Simulation summary

Calculations on a (101)-oriented BaInP surface [No. 62] (outermost layer Ba (out of BaP), subsurface P (out of BaP) and Ba) with r2SCAN+rVV10 yield a surface energy σ of 0.75 J m-2.
With DFT (r2SCAN), we obtain for a (0001)-oriented Al7Cu2LaY2 surface [No. 166] (outermost layer half a plane of Al, subsurface Y) a Δz of surface Al (positive away from the slab center) of -0.09 angstrom.